Computed values

DFT (LDA) run on rhombohedral bismuth finished: direction-averaged ωp = 2.091 eV, ħω_p,ab = 2.264 eV
DFT-PBEsol run on Au4 Pt1 [Im-3m], fixed PtHg4 cell finished: direction-averaged ωp = 4.572 eV, (ρλ)_avg over directions = 15.80 10⁻¹⁶ Ω m²
PBE+D3(BJ) run on indium antimonide (InSb) [P4/nmm] finished: direction-averaged ωp = 4.010 eV, ħω_p,ab = 4.355 eV, product of resistivity and electron mean free path in the ab plane = 22.88 10⁻¹⁶ Ω m²
LAK run on CsCl-type osmium monosilicide finished: direction-averaged ωp = 6.115 eV, (ρλ)_avg over directions = 16.31 10⁻¹⁶ Ω m²
DFT-PBEsol run on rock-salt LaS [Fm-3m] (remark: doubtful) finished: direction-averaged ωp = 5.981 eV, (ρλ)_avg over directions = 10.92 10⁻¹⁶ Ω m²
DFT-PBE run on Cr2 N2 Nb1 W1 [P4mm] finished: direction-averaged ωp = 4.698 eV, ħω_p,ab = 5.536 eV, c-axis unscreened plasma energy = 2.218 eV, (ρλ)_avg over directions = 12.94 10⁻¹⁶ Ω m², product of resistivity and electron mean free path in the ab plane = 9.533 10⁻¹⁶ Ω m², ρλ along the c-axis = 45.46 10⁻¹⁶ Ω m²
DFT-PBE run on L12 ScGa3 [Pm-3m] finished: direction-averaged ωp = 6.937 eV, (ρλ)_avg over directions = 8.820 10⁻¹⁶ Ω m²
PBE+D3(BJ) run on Pt1 Se4 Sn1 [P-3m1] finished: direction-averaged ωp = 1.611 eV, ħω_p,ab = 1.564 eV, c-axis unscreened plasma energy = 1.701 eV, (ρλ)_avg over directions = 85.65 10⁻¹⁶ Ω m², product of resistivity and electron mean free path in the ab plane = 92.23 10⁻¹⁶ Ω m², ρλ along the c-axis = 74.96 10⁻¹⁶ Ω m²
DFT-PBEsol run on C1 Ga1 W3 [Pm-3m] finished: direction-averaged ωp = 5.048 eV, (ρλ)_avg over directions = 10.57 10⁻¹⁶ Ω m², Poisson's ratio (Voigt–Reuss–Hill average) = 0.320, polycrystalline longitudinal sound velocity = 5.358 km s⁻¹, transverse elastic wave velocity in the polycrystal = 2.757 km s⁻¹, θD^el = 381.7 K
DFT-PBEsol run on Ti2ZrC3 [I4/mmm] (remark: doubtful) finished: direction-averaged ωp = 2.855 eV, c-axis unscreened plasma energy = 3.009 eV
DFT-PBE run on HfVMoC2 [R3m] finished: direction-averaged ωp = 3.728 eV, ħω_p,ab = 3.801 eV, c-axis unscreened plasma energy = 3.576 eV, (ρλ)_avg over directions = 17.37 10⁻¹⁶ Ω m², product of resistivity and electron mean free path in the ab plane = 16.77 10⁻¹⁶ Ω m², ρλ along the c-axis = 18.73 10⁻¹⁶ Ω m²
DFT-PBE run on Lu1 Tl3 [Pm-3m] finished: direction-averaged ωp = 6.649 eV, (ρλ)_avg over directions = 10.65 10⁻¹⁶ Ω m², Poisson's ratio (Voigt–Reuss–Hill average) = 0.373, polycrystalline longitudinal sound velocity = 2.246 km s⁻¹, transverse elastic wave velocity in the polycrystal = 1.012 km s⁻¹, θD^el = 113.4 K
DFT-PBE run on Ru3 Ta1 Ti2 [P4/mmm] finished: direction-averaged ωp = 4.067 eV, ħω_p,ab = 4.290 eV, c-axis unscreened plasma energy = 3.579 eV, (ρλ)_avg over directions = 13.54 10⁻¹⁶ Ω m², product of resistivity and electron mean free path in the ab plane = 12.74 10⁻¹⁶ Ω m², ρλ along the c-axis = 15.47 10⁻¹⁶ Ω m²
LAK run on B2 ruthenium monosilicide finished: direction-averaged ωp = 5.952 eV, (ρλ)_avg over directions = 16.61 10⁻¹⁶ Ω m²
DFT-PBE run on AuCu3-type LaPb3 finished: direction-averaged ωp = 6.340 eV, (ρλ)_avg over directions = 10.59 10⁻¹⁶ Ω m²
DFT-PBEsol run on beryllium (Be) [P6_3/mmc] finished: direction-averaged ωp = 5.600 eV, ħω_p,ab = 5.989 eV, c-axis unscreened plasma energy = 4.727 eV, (ρλ)_avg over directions = 19.77 10⁻¹⁶ Ω m², product of resistivity and electron mean free path in the ab plane = 17.73 10⁻¹⁶ Ω m², ρλ along the c-axis = 25.69 10⁻¹⁶ Ω m²
DFT-PBE run on Ca1 Sr3 [Pm-3m] finished: direction-averaged ωp = 2.149 eV, (ρλ)_avg over directions = 20.28 10⁻¹⁶ Ω m²
DFT-PBEsol run on Mo1 Ru1 Si1 [F-43m] finished: direction-averaged ωp = 1.822 eV, (ρλ)_avg over directions = 70.71 10⁻¹⁶ Ω m², G_VRH = 80.58 GPa, Young's modulus (Voigt–Reuss–Hill average) = 216.4 GPa, C11 = 307.1 GPa, C12 = 190.4 GPa
DFT-PBEsol run on Pb3 Zr1 [I4/mmm] finished: direction-averaged ωp = 4.800 eV, c-axis unscreened plasma energy = 4.708 eV, (ρλ)_avg over directions = 14.03 10⁻¹⁶ Ω m², product of resistivity and electron mean free path in the ab plane = 14.38 10⁻¹⁶ Ω m², ρλ along the c-axis = 13.38 10⁻¹⁶ Ω m²
DFT-PBE run on C1 Pb1 Y3 [Pm-3m] finished: direction-averaged ωp = 3.143 eV, (ρλ)_avg over directions = 21.87 10⁻¹⁶ Ω m², Poisson's ratio (Voigt–Reuss–Hill average) = 0.196, polycrystalline longitudinal sound velocity = 4.807 km s⁻¹, transverse elastic wave velocity in the polycrystal = 2.955 km s⁻¹, θD^el = 337.6 K
DFT-PBEsol run on Ba1 P2 Pd2 [P4/mmm], fixed BaPd2As2 cell finished: direction-averaged ωp = 4.394 eV, ħω_p,ab = 4.800 eV, c-axis unscreened plasma energy = 3.440 eV, (ρλ)_avg over directions = 21.62 10⁻¹⁶ Ω m², product of resistivity and electron mean free path in the ab plane = 17.99 10⁻¹⁶ Ω m², ρλ along the c-axis = 36.20 10⁻¹⁶ Ω m²
DFT-PBEsol run on AgCuAl2 [Pmm2] (remark: doubtful) finished: direction-averaged ωp = 6.131 eV
DFT-PBE run on diniobium carbide (Nb2C) [P-3m1], at p = 12 GPa (remark: doubtful) finished: direction-averaged ωp = 3.311 eV, c-axis unscreened plasma energy = 3.328 eV, (ρλ)_avg over directions = 18.66 10⁻¹⁶ Ω m², ρλ along the c-axis = 19.02 10⁻¹⁶ Ω m²
DFT-PBE run on TiC2 [P6/mmm], on the lattice of TiB2 (remark: doubtful) finished: direction-averaged ωp = 7.648 eV, ħω_p,ab = 7.773 eV, c-axis unscreened plasma energy = 7.391 eV